Task: estimate the r2SCAN meta-GGA result for Li2Sn2Te3 (P-3m1, No. 164).
Answer: electronic permittivity by r2SCAN 15.07

Task: estimate the r2SCAN meta-GGA result for KInO2 (R-3m, No. 166).
Answer: electronic permittivity by r2SCAN 3.60

Task: estimate the r2SCAN meta-GGA result for Be2SbI (Pna2_1, No. 33).
Answer: electronic permittivity by r2SCAN 7.01

Task: estimate the r2SCAN meta-GGA result for CdZn3Ga4Sb4Te4 (Cm, No. 8).
Answer: electronic permittivity by r2SCAN 10.92

Task: estimate the r2SCAN meta-GGA result for GaC2H6TeBr (P1, No. 1).
Answer: electronic permittivity by r2SCAN 4.07

Q: What does r2SCAN meta-GGA give for TiGe2O6 (P42/mnm)?
A: The electronic permittivity by r2SCAN is 4.98.

Task: estimate the r2SCAN meta-GGA result for BiGeBO5 (P31).
Answer: electronic permittivity by r2SCAN 4.35

Task: estimate the r2SCAN meta-GGA result for RuSbS (Pbca, No. 61).
Answer: electronic permittivity by r2SCAN 18.15

Task: estimate the r2SCAN meta-GGA result for Sr2Nb6OF16 (I4/m, No. 87).
Answer: electronic permittivity by r2SCAN 3.98

Task: estimate the r2SCAN meta-GGA result for BiAlO3 (Pcca, No. 54).
Answer: electronic permittivity by r2SCAN 4.37

Task: estimate the r2SCAN meta-GGA result for Zn6InAl8Sb9Te6 (C2, No. 5).
Answer: electronic permittivity by r2SCAN 9.66

Task: estimate the r2SCAN meta-GGA result for TiSi31C32 (P-43m, No. 215).
Answer: electronic permittivity by r2SCAN 6.90

Task: estimate the r2SCAN meta-GGA result for CrTi4O11 (P21/m).
Answer: electronic permittivity by r2SCAN 6.11

Q: What does r2SCAN meta-GGA give for HgBeO2 (I-42d, No. 122)?
A: The electronic permittivity by r2SCAN is 6.12.

Task: estimate the r2SCAN meta-GGA result for LiAl2TaW2N6 (Cmc2_1, No. 36).
Answer: electronic permittivity by r2SCAN 10.61

Task: estimate the r2SCAN meta-GGA result for AgAuSc2O4 (P2/m, No. 10).
Answer: electronic permittivity by r2SCAN 5.91

Q: What does r2SCAN meta-GGA give for Sr3TeSe2 (P-3m1, No. 164)?
A: The electronic permittivity by r2SCAN is 4.99.

Q: What does r2SCAN meta-GGA give for CaAlSiN3 (Cc, No. 9)?
A: The electronic permittivity by r2SCAN is 4.40.

Task: estimate the r2SCAN meta-GGA result for RbKAgSeCl (P4/nmm, No. 129).
Answer: electronic permittivity by r2SCAN 3.90

Q: What does r2SCAN meta-GGA give for Y3As5O12 (R3, No. 146)?
A: The electronic permittivity by r2SCAN is 3.92.

Task: estimate the r2SCAN meta-GGA result for LaCuS2 (P2_1/c, No. 14).
Answer: electronic permittivity by r2SCAN 8.24

Task: estimate the r2SCAN meta-GGA result for Cs2CaZnCl6 (Fm-3m, No. 225).
Answer: electronic permittivity by r2SCAN 2.98

Q: What does r2SCAN meta-GGA give for Ba2Ge3SiO10 (P21)?
A: The electronic permittivity by r2SCAN is 2.81.

Task: estimate the r2SCAN meta-GGA result for ZnGaSbTe (Pmn2_1, No. 31).
Answer: electronic permittivity by r2SCAN 10.84